Computed values

1. wurtzite AlN [P63mc, no. 186], Hf–H complex (Hf_Al–H_i), charge +1, spin 1/2, about Cs symmetry, nucleus: Al with 4 N at 1.88 to 1.90 Å, 3.63 Å from the atom with the most spin: r2SCAN on HSE06 geometries (remark: this charge is never the stable one; the sign means little, as η is near 1) aluminum-27 nuclear quadrupole coupling eQV_zz/h 1.67 MHz